gas-phase reaction GaMe2(NEt2) → GaHMe2 + EtN=CHMe; transition-state theory on ωB97M(2)//PBE0-D3(BJ) (remark: not checked against measurements); log10 of the first-order rate coefficient at the high-pressure limit, in s⁻¹, at 200 °C -4.0; log10 of the first-order rate coefficient at the high-pressure limit, in s⁻¹, at 300 °C -0.9; log10 of the first-order rate coefficient at the high-pressure limit, in s⁻¹, at 400 °C 1.2
gas-phase dissociative ionization e⁻ + InMe2(O2CH) → InMe2⁺ + O2CH + 2 e⁻; ωB97M-V//ωB97X-D3(BJ) (remark: not checked against measurements); thermochemical threshold at 0 K 10.55 eV
gaseous C2F3, name: trifluorovinyl radical; ωB97M-V//ωB97X-D3(BJ) (remark: a ground state's spin is unsure); IP_ad 9.87 eV
B4 ZnO, Sb_Zn; HSE06 (remark: a charge may not be stable); full width at half maximum of the emission band at 300 K for electron capture at charge +3 0.51 eV